Q: What does PBEsol give for Zn3Pd (space group I4/mmm)?
A: The density of states within about 0.4 eV of the Fermi level is 0.234 states/eV per atom.

Task: estimate the HSE06 result for a substitutional gallium impurity at the gold site (7-fold site) in Sn2Au4Sb (space group P21/m) (site fraction 1/16).
Answer: density of states within about 0.4 eV of the Fermi level 0.378 states/eV per atom

Task: estimate the r2SCAN result for Pd6MnHf (space group P4/mmm).
Answer: density of states within about 0.4 eV of the Fermi level 0.636 states/eV per atom, spin polarisation near the Fermi level 0.04 % and largest spin moment on one atom 4.340 μB

Task: estimate the HSE06 result for a neutral N vacancy (next to 3 Nb and 3 V) in Nb3V2C2N3 (space group P3m1) (40-atom cell).
Answer: density of states within about 0.4 eV of the Fermi level 0.376 states/eV per atom

Task: estimate the PBEsol result for Ag5La (space group F-43m).
Answer: density of states within about 0.4 eV of the Fermi level 0.487 states/eV per atom

Q: What does r2SCAN give for SnGe2SiC2 (space group P1)?
A: The density of states within about 0.4 eV of the Fermi level is 0.107 states/eV per atom and the energy of mixing from Ge3SiC2 and Sn3SiC2 in the Cm structure is 39.74 meV/atom.

Task: estimate the HSE06 result for a neutral magnesium interstitial in NiY2Mg (space group P4/mmm) (supercell of 32 atoms).
Answer: density of states within about 0.4 eV of the Fermi level 0.550 states/eV per atom

Task: estimate the r2SCAN+SOC result for Ni2ZrSi3 (space group C2/m).
Answer: density of states within about 0.4 eV of the Fermi level 0.363 states/eV per atom

Q: What does rev-vdW-DF2 give for TiNb3Hf2C6 (space group C2/m)?
A: The density of states within about 0.4 eV of the Fermi level is 0.311 states/eV per atom.

Q: What does r2SCAN give for MgIn12Sn3 (space group P4/mmm)?
A: The density of states within about 0.4 eV of the Fermi level is 0.411 states/eV per atom.

Task: estimate the r2SCAN result for TiTa3Mg4N8 (space group R-3m).
Answer: density of states within about 0.4 eV of the Fermi level 0.271 states/eV per atom

Task: estimate the LDA result for MoW2TaS8 (space group P1).
Answer: density of states within about 0.4 eV of the Fermi level 0.264 states/eV per atom